Simulation summary

Formula, System, Functional, Remark, Result
H transfer to the surface (SiH3Cl* → SiH2Cl* + H*) on the Si-terminated (112) slab of tetragonal MoSi2 with a preadsorbed I layer of 5.6 atoms nm⁻², 1.24 nm² of surface per periodic cell, rev-vdW-DF2, "this method missed its lab check on clean surfaces' barriers; the surface itself rearranges; the layer rearranges into a higher form than its reference, and a lower one may exist; an adsorbed state may be short-lived; the search may have missed a lower arrangement of the layer", reverse activation energy relative to the separately adsorbed products 1.15 eV
reaction Ni(CO)* → Ni* + CO* on Ni-terminated δ-Ni2Si(100) (axes b < a < c) precovered with 15.3 Si per nm², 1.05 nm² of surface per periodic cell, r2SCAN+rVV10//rev-vdW-DF2, "the same calculation in rev-vdW-DF2 missed its lab check on clean surfaces' barriers; the surface itself rearranges; the barrier may be far too high, as the path may not begin at the reactant's lowest pose", reverse activation energy relative to the separately adsorbed products 0.20 eV
cleavage of SiH2Cl2* into SiH2Cl* + Cl* on a Mo3Si(110) slab terminated by Si and pre-covered by 3.0 CO per nm², 1.35 nm² of surface per periodic cell, optB88-vdW//rev-vdW-DF2, the same calculation in rev-vdW-DF2 missed its lab check on clean surfaces' barriers, "reverse activation energy relative to the separately adsorbed products 0.44 eV; E_TS relative to the gas-phase reactant -1.00 eV; TS energy shift, covered minus clean surface, gas-referenced 0.11 eV"
"SiH4* dissociation to SiH3* + H* on the Ni/Si termination of NiSi(111), EtCp-precovered at 1.9 nm⁻²", 1.54 nm² of surface per periodic cell, r2SCAN+rVV10//rev-vdW-DF2, the same calculation in rev-vdW-DF2 missed its lab check on clean surfaces' barriers; the saddle has no imaginary mode on a rigid slab, reverse activation energy relative to the separately adsorbed products 1.49 eV; E_TS relative to the gas-phase reactant -0.18 eV